Calculated properties

formula  space group  theory  theoretical density [g/cc]  ΔE vs. competing phases [meV/atom]  atomisation energy per atom [eV/atom]  electronic density of states at the Fermi level N(EF) [per eV per atom]
Bi2IrO7  P-1, #2  r²SCAN+rVV10  9.05  52  4.23  0.16